## CuIr₃P₄Y₂ in P-4m2, tetragonal
DFT-r2SCAN results
electrons per atom (filled shells, Y 4d): 2.2
band centre from the Fermi level (filled shells, Y 4d): -3.16 eV
electrons per atom (filled shells, Ir 5d): 7.9
band centre from the Fermi level (filled shells, Ir 5d): -3.80 eV
electrons per atom (filled shells, Cu 3d): 9.7
band centre from the Fermi level (filled shells, Cu 3d): -3.60 eV

## Ca₇Pd₄Sn₁₃ in P4/m, tetragonal
DFT-r2SCAN results
electrons per atom (filled shells, Pd 4d): 9.4
band centre from the Fermi level (filled shells, Pd 4d): -3.61 eV
electrons per atom (filled shells, Sn 5s): 1.5
band centre from the Fermi level (filled shells, Sn 5s): -7.32 eV
electrons per atom (filled shells, Sn 5p): 3.1
band centre from the Fermi level (filled shells, Sn 5p): -2.56 eV

## W3Te2Se4 in P-6m2
r²SCAN+rVV10 results
electrons per atom (filled shells, Se 4p): 4.3
band centre from the valence band top (filled shells, Se 4p): -3.98 eV

## Ge₂IrLaY in C2/m, monoclinic
DFT-r2SCAN results
electrons per atom (filled shells, Ir 5d): 8.1
band centre from the Fermi level (filled shells, Ir 5d): -2.59 eV
electrons per atom (filled shells, Ge 4s): 1.4
band centre from the Fermi level (filled shells, Ge 4s): -8.73 eV
electrons per atom (filled shells, Ge 4p): 3.0
band centre from the Fermi level (filled shells, Ge 4p): -2.71 eV

## Sc₆TcTl₂ in P-62m, hexagonal
DFT-r2SCAN results
electrons per atom (filled shells, Tl 6p): 2.8
band centre from the Fermi level (filled shells, Tl 6p): -1.86 eV

## La₃NPtTe in P2₁/m, monoclinic
r²SCAN+rVV10 results
electrons per atom (filled shells, N 2p): 3.8
band centre from the Fermi level (filled shells, N 2p): -2.58 eV
electrons per atom (filled shells, Te 5s): 1.7
band centre from the Fermi level (filled shells, Te 5s): -11.53 eV
electrons per atom (filled shells, Te 5p): 4.6
band centre from the Fermi level (filled shells, Te 5p): -3.18 eV

## MgAg2Ga8 in C2/m
DFT-r2SCAN results
electrons per atom (filled shells, Ag 4d): 9.8
band centre from the Fermi level (filled shells, Ag 4d): -5.39 eV
electrons per atom (filled shells, Ga 4s): 1.2
band centre from the Fermi level (filled shells, Ga 4s): -5.84 eV
electrons per atom (filled shells, Ga 4p): 2.1
band centre from the Fermi level (filled shells, Ga 4p): -3.58 eV

## PaRuPH in P4/nmm
DFT-r2SCAN results
electrons per atom (filled shells, Pa 6d): 3.0
band centre from the Fermi level (filled shells, Pa 6d): -3.89 eV
electrons per atom (filled shells, Pa 5f): 1.7
band centre from the Fermi level (filled shells, Pa 5f): -1.61 eV
electrons per atom (filled shells, Ru 4d): 7.3
band centre from the Fermi level (filled shells, Ru 4d): -3.16 eV

## Sc2Co2Ge in Immm
DFT-r2SCAN results
electrons per atom (filled shells, Ge 4p): 3.4
band centre from the Fermi level (filled shells, Ge 4p): -3.34 eV

## Pd6Si2B in P-62m
DFT-r2SCAN results
electrons per atom (filled shells, Pd 4d): 9.2
band centre from the Fermi level (filled shells, Pd 4d): -3.46 eV
electrons per atom (filled shells, Si 3p): 2.7
band centre from the Fermi level (filled shells, Si 3p): -4.46 eV
electrons per atom (filled shells, B 2p): 2.4
band centre from the Fermi level (filled shells, B 2p): -4.43 eV

## Cd₂InPd₃ in Cmmm, orthorhombic
DFT-r2SCAN results
electrons per atom (filled shells, Pd 4d): 9.5
band centre from the Fermi level (filled shells, Pd 4d): -2.97 eV
electrons per atom (filled shells, Cd 4d): 10
band centre from the Fermi level (filled shells, Cd 4d): -9.10 eV
electrons per atom (filled shells, In 5s): 1.1
band centre from the Fermi level (filled shells, In 5s): -6.45 eV

## ErCo(CN)₆·4H₂O in Cmcm, orthorhombic
r²SCAN+rVV10 results
electrons per atom (filled shells, O 2p): 5.0
band centre from the valence band top (filled shells, O 2p): -3.64 eV
electrons per atom (filled shells, N 2p): 3.6
band centre from the valence band top (filled shells, N 2p): -2.31 eV
electrons per atom (filled shells, H 1s): 0.4
band centre from the valence band top (filled shells, H 1s): -6.74 eV

## Cu₂MgY₂ in Immm, orthorhombic
DFT-r2SCAN results
electrons per atom (filled shells, Y 4d): 2.3
band centre from the Fermi level (filled shells, Y 4d): -1.78 eV
electrons per atom (filled shells, Cu 3d): 9.7
band centre from the Fermi level (filled shells, Cu 3d): -3.28 eV

## F₇Fr₃Mg₂ in I4/mmm, tetragonal
DFT-r2SCAN results
electrons per atom (filled shells, F 2p): 5.8
band centre from the valence band top (filled shells, F 2p): -1.22 eV

## FeIrSc₄ in C2/c, monoclinic
DFT-r2SCAN results
electrons per atom (filled shells, Sc 3d): 1.9
band centre from the Fermi level (filled shells, Sc 3d): -1.80 eV
electrons per atom (filled shells, Fe 3d): 6.9
band centre from the Fermi level (filled shells, Fe 3d): -2.12 eV
electrons per atom (filled shells, Ir 5d): 8.2
band centre from the Fermi level (filled shells, Ir 5d): -2.98 eV

## MgPt₂Zn₂Zr in P-3m1, trigonal
DFT-r2SCAN results
electrons per atom (filled shells, Zr 4d): 3.2
band centre from the Fermi level (filled shells, Zr 4d): -2.68 eV
electrons per atom (filled shells, Pt 5d): 9.2
band centre from the Fermi level (filled shells, Pt 5d): -3.53 eV
electrons per atom (filled shells, Zn 3d): 10
band centre from the Fermi level (filled shells, Zn 3d): -7.39 eV